Simulation summary

At the r2SCAN+rVV10 level, the reaction O-H* + SiH3(NiPr2) → O-SiH3* + HNiPr2 (first ligand exchange) on hydroxylated w-ZnO(10-10) (3.0 terminal OH, 3.0 bridging OH and 3.0 H2O per nm²) (1.34 nm² surface cell) shows a zero-point energy correction to the adsorption energy before reaction of 0.01 eV and a zero-point vibrational energy (ZPVE) correction to the reaction energy between separated reactants and separated products of 0.05 eV. At the DFT (r2SCAN) level, an intact Si–Si bond near the interface between SiO2 and relaxed Si0.75Ge0.25(001) (1.3 Å into the Si0.75Ge0.25 from interface 2, at a site bonded to 2 O + 2 Si, Fermi level at the VBM of Si0.75Ge0.25) (remark: one site in one model; not checked against measurements) shows a ΔE_f for charge 0 relative to the neutral site as built of 0.00 eV.